First-principles data

When Bi2 O6 W1 (No. 42) is calculated with r2SCAN+U, the crystallographic density Dx is 9.22 g/cc and the E_hull (compound itself excluded from the hull) is 11 meV/atom. Measurements on Bi2 O6 W1 (Pca21) find a density of 9.5 g/cm³.
When Li1 Mg1 N4 P1 Si1 (No. 82) is calculated with r2SCAN+rVV10, the crystallographic density Dx is 3.09 g/cc, the E_hull (compound itself excluded from the hull) is 6 meV/atom and the cohesive energy per atom is 5.09 eV per atom.
We ran DFT-r2SCAN on B4 F3 H1 O5 (No. 7) and found that its net spin moment is 0.00 μ_B/atom.
We ran Boltzmann equation in PET-OMAD, on a structure that the potential relaxed and DFT didn't on Br1 Cl1 Zn1 (No. 33) (temperature: 300) and found that its proportion of lattice thermal conductivity due to interband phonon tunnelling at 300 K (Boltzmann transport, machine-learned interatomic potential) is 18 %, its four-phonon scattering rate normalized to the total rate for heat-carrying phonons at 300 K (BTE with MLP force constants) is 30 % and its phonon mean-free-path at a normalised accumulated thermal conductivity of 0.5 at 300 K (Peierls–Boltzmann equation, ML interatomic potential) is 9.7 nm.
When C1 I2 Mg2 O3 (No. 150) is calculated with DFT-r2SCAN, the crystallographic density Dx is 3.55 g/cc, the E_hull (compound itself excluded from the hull) is 91 meV/atom and the cohesive energy per atom is 4.51 eV per atom.
When SrNi2Si (P63/mmc) is calculated with DFT-r2SCAN, the net spin moment is 0.00 μ_B/atom.
When TaVH3 (Cmme) is calculated with DFT-r2SCAN, the E_f is -0.17 eV per atom.
When Cs3PO4 (Cm) is calculated with DFT-PBEsol, the crystallographic density Dx is 4.69 g/cc.
We ran r2SCAN+D4 on F1 I1 O2 (No. 19) and found that its average volume per atom is 14.5 Å³ per atom.
We ran DFT-r2SCAN on Li1 Mg1 Rh3 Zn1 (No. 174) and found that its crystallographic density Dx is 8.12 g/cc, its E_hull (compound itself excluded from the hull) is 70 meV/atom, its cohesive energy per atom is 3.81 eV per atom and its total DOS at the Fermi energy is 0.36 per eV per atom.
We ran r2SCAN+D4 on Bi2CdS4 (Fd-3m) and found that its theoretical band gap is 1.17 eV.
We ran DFT-r2SCAN on N2 Na1 Nb1 (No. 8) and found that its average volume per atom is 12.1 Å³ per atom.
When C1 N1 Th2 (No. 123) is calculated with DFT-r2SCAN, the E_f is -1.09 eV per atom.
When O5 Ti4 (No. 87) (compare: mixture) is calculated with LDA against the same mixture, the LDA energy relative to the mixture of competing phases is 13 meV/atom.
When CsTlF2 (Fm-3m) is calculated with r2SCAN+rVV10, the E_f is -2.29 eV per atom.
When SrMn2N2 (I4/mmm) is calculated with DFT-r2SCAN, the average volume per atom is 13.4 Å³ per atom.